First-principles data

MgCoTi2O6 (R3, rhombohedral) was studied in PBE (remark: doubtful), where its enthalpy of formation equals -2.54 eV per atom.
Within RPBE, InSi2VO8 (I-4m2) is found to have a V/N of 10.7 A^3/atom.